First-principles data

In segregated to the coincidence interface between Mo(110) and TiN(001), one impurity atom per 0.84 nm², near-coincidence match of 12:10 surface cells, in-plane rotation 26.2°, misfit accommodated by straining TiN -1.9% and -4.1% by DFT-PBEsol (remark: not checked against measurements; an idealized interface, with no sites tried inside the TiN) -> min E$_{seg}$ vs. substitutional solute in bulk Mo (E$_{seg}$ < 0: segregation favored) -0.55 eV
Ir at the Σ9 (221)[1-10] symmetric tilt grain boundary in bcc Mo, substituting on the most open Mo site, one solute atom per 0.89 nm² by DFT-r2SCAN (remark: this method missed its lab check) -> energy change on moving the solute from a substitutional site in bulk Mo to the segregation site -0.46 eV